r2SCAN meta-GGA gives the (10-1) surface of CaNi5O10 [C2/m] a surface energy of 0.8 J/m2.

r2SCAN meta-GGA predicts that the (0001) surface plane of Zr2CoNiGeSb [R3m] (non-spin-polarized) (remark: may be polar) has a surface energy of 1.9 J/m2.